GeSi7 [Pmn21], neutral Si vacancy (site 6 of 7), 32-atom cell by r²SCAN => mean outward NN displacement Δr around the defect -0.374 Å, maximum atomic displacement in the host lattice 0.904 Å
Mg$_{6}$Pt$_{2}$Ag [P$\bar{3}$m1] by r²SCAN => cell volume per atom 17.6 A^3/atom